Calculated properties

rhombohedral BiFeO3 [R3c], -1% uniaxial strain along [0001] | MACE-MPA-0 (machine-learned potential) | energy relative to the unstrained structure: 0.482 meV per atom | uniaxial stress (tension positive): -1.192 GPa
magnesium zinc oxide (Mg4Zn3O7) [#166], +2.4% biaxial strain parallel to (0001), zero out-of-plane strain | MACE-MPA-0 (machine-learned potential) | energy relative to the unstrained structure: 13.32 meV per atom | mean in-plane stress σ_∥ (positive = tensile): 8.513 GPa
gallium aluminum oxide (GaAlO3) [#8], (100)-plane biaxial strain: -2.4% | MACE-MPA-0 (machine-learned potential) | energy relative to the unstrained structure: 10.18 meV per atom | mean in-plane stress σ_∥ (positive = tensile): -6.764 GPa
Sb2SeTe2, sheet, -1.5% biaxial strain in its plane | PET-OMat-S (machine-learned potential) | energy relative to the unstrained structure: 3.020 meV per atom | mean in-plane 2D stress (positive = tensile): -1.030 N/m